DFT results

## K2Pt(CN)4I2 (space group P2_1/c)
r²SCAN results
formation energy: -0.2 eV per atom

## KGeVS3 (space group P2_1/m)
r²SCAN results
formation energy: -1.0 eV per atom

## Co3InSn2 (space group P6/mmm)
r²SCAN results
formation energy: 0.0 eV per atom

## Au2Ga2Sn (space group P6_3/mmc)
r²SCAN results
formation energy: -0.2 eV per atom

## K2Os3O5Cl7 (space group C2/c)
r²SCAN results
formation energy: -1.2 eV per atom

## NiMn7(PO4)12 (space group P1)
r²SCAN+U results
formation energy: -2.0 eV per atom

## Zr6C5N (space group C2/m)
r²SCAN results
formation energy: -1.2 eV per atom

## CsRbNaP (space group P-3m1)
r²SCAN+rVV10 results
formation energy: -0.4 eV per atom

## La6Ag5Zn (space group Immm)
r²SCAN results
formation energy: -0.3 eV per atom

## V2MnRh (space group P4/mmm)
r²SCAN results
formation energy: -0.3 eV per atom

## Pb4O2(SO4)(OH)2 (space group P-1)
r²SCAN+rVV10 results
formation energy: -1.4 eV per atom

## Hf5VSb2 (space group I4/mcm)
r²SCAN results
formation energy: -0.4 eV per atom